First-principles data

- ordered In$_{0.75}$Al$_{0.25}$P$_{0.25}$As$_{0.75}$ [P3m1]: HSE03 computed smallest direct gap 0.922 eV